Mn2LaSiGeC [P4mm] | r²SCAN | elastic constant C13 43.40 GPa | elastic constant C33 179.7 GPa | elastic constant C44 69.11 GPa | largest spin moment on one atom 3.001 μB | Poisson's ratio (Hill average) 0.193 | longitudinal speed of sound in a polycrystal 5.502 km/s